Calculations on a B atom (bonded to 3 H, and to O of the surface) of intact adsorbed BH3 on pristine (0001) facet of α-phase Al2O3 (adsorbed at an areal density of 0.73/nm²) with r²SCAN ΔSCF on r²SCAN+rVV10 geometries (remark: not checked against measurements) yield a core-level B 1s binding-energy shift (relative to B bonded to 3 H in gaseous BH3) of -3.09 eV, an initial-state part of the B 1s shift (relative to B bonded to 3 H in gaseous BH3) of -0.71 eV and a final-state (screening) part of the B 1s shift (relative to B bonded to 3 H in gaseous BH3) of -2.38 eV.
Calculations on B on N's site next to B on N's site in h-BN in P63/mmc (at the measured lattice, charge 0, atom: B with 4 B at 1.53 to 1.75 Å, part of the defect) with r²SCAN ΔSCF (remark: such values missed their lab check, which had only other elements) yield a core-level B 1s binding-energy shift (relative to the perfect crystal) of -3.28 eV, an initial-state part of the B 1s shift (relative to the perfect crystal) of -2.18 eV and a final-state (screening) part of the B 1s shift (relative to the perfect crystal) of -1.10 eV.
Calculations on a B atom (in B2H6; bonded to 4 H, and to Hf of the surface) of reacted B2H6 (rearranged) on monoclinic HfO2(001) after fluorination, with 7.6 F atoms/nm² in bridge sites (adsorbed at an areal density of 0.95/nm²) with HSE06 ΔSCF on r²SCAN+rVV10 geometries (remark: not checked against measurements; one of several forms of this termination; the surface is metastable, as it has a lower form; other products may be lower) yield a core-level B 1s binding-energy shift (relative to B bonded to 4 H and B in gaseous B2H6) of -2.68 eV.